The recoil ejection of Si from the surface of Si(100)(2×1) with every dimer capped by NH2 on one atom and H on the other, the NH2 groups all on the same side of the row (kick along the outward normal to Si, 4 Si-Si bonds to the surface, 3.49 Å below the highest atom, 1.18 nm² cell at 0 K, one trajectory at 13.48 eV recoil) was studied in r²SCAN molecular dynamics, where its m(Si) within the atomic spheres at t = 56.91 fs equals 0.37 μ_B, its m(Si) within the atomic spheres at t = 67.41 fs equals 0.44 μ_B, its m(Si) within the atomic spheres at t = 80.35 fs equals 0.50 μ_B, its m(Si) within the atomic spheres at t = 95.35 fs equals 0.52 μ_B and its m(Si) within the atomic spheres at t = 109.57 fs equals 0.56 μ_B.